First-principles data

Within DFT-HSE06, the YPdGa (001) surface [Pnma] (slab thickness = 11.3 Å) is found to have an average DOS within approximately ±0.2 eV of the Fermi level of 0.516 states/eV per atom.
The (10-10) surface of Sc2Co3Si [P63/mmc] (8.6 Å film) was studied in HISS, where its average DOS within approximately ±0.2 eV of the Fermi level equals 0.236 states/eV per atom, its electron spin polarization in an energy window around EF equals 43.90 % and its highest spin moment of any atom equals 1.841 μ_B.
The (001) surface of CaMg4Ag2 [P42/mnm] (6.8 Å film) was studied in DFT (LDA) (remark: doubtful), where its average DOS within approximately ±0.2 eV of the Fermi level equals 0.523 states/eV per atom.
Within DFT-PBEsol, a thin film exposing the (110) face of MnPd4Cu4 (roughly 11 angstroms thick, using the ordered phase's crystallographic axes) is found to have an average DOS within approximately ±0.2 eV of the Fermi level of 0.461 states/eV per atom, an electron spin polarization in an energy window around EF of 1.73 % and a highest spin moment of any atom of 3.654 μ_B.
Within r2SCAN+D3(BJ), the Al12Si (001) surface [Im-3] (slab thickness = 7.6 Å) (remark: doubtful) is found to have an average DOS within approximately ±0.2 eV of the Fermi level of 0.344 states/eV per atom.
the orthorhombic RuB2 (100) surface (slab thickness = 8.6 Å) was studied in WC, where its average DOS within approximately ±0.2 eV of the Fermi level equals 0.294 states/eV per atom.
the η-AuSn4 (010) surface [Ccce] (slab thickness = 5.9 Å) was studied in DFT-r2SCAN (remark: doubtful), where its average DOS within approximately ±0.2 eV of the Fermi level equals 0.466 states/eV per atom.
Within MS1, the NiCu2Zn3 (110) surface [P4/mmm] (slab thickness = 3.7 Å) (remark: doubtful) is found to have an average DOS within approximately ±0.2 eV of the Fermi level of 0.441 states/eV per atom.